Task: estimate the DFT-LDA result for Sn2GeCl8 (P21/c) (remark: doubtful: it includes the strain energy of another functional's geometry).
Answer: formation energy referenced to the P21/c phases of Sn3Cl8 and Ge3Cl8 5.659 meV/atom